Computed values

[LDA] CuAl [R-3m]: D(E) averaged from about 0.2 eV below to about 0.2 eV above EF = 0.303 states/eV per atom, average Fermi velocity = 9.745 10⁵ m/s
[PW91] TaNb [Cmme], (010) surface, 9.4 Å film: D(E) averaged from about 0.2 eV below to about 0.2 eV above EF = 1.435 states/eV per atom
[r2SCAN] PdAu, slab model of the (001) surface, about 12 Å thick ({111} on the underlying cubic axes), with Pt for the outermost Pd: D(E) averaged from about 0.2 eV below to about 0.2 eV above EF = 0.739 states/eV per atom
[r2SCAN] Fe2CoNi [Imm2], (100) facet, 4.9 Å film: D(E) averaged from about 0.2 eV below to about 0.2 eV above EF = 0.743 states/eV per atom, electron spin polarization in an energy window around EF = -56.77 %, largest single-site spin moment (m_max) = 3.095 μ_B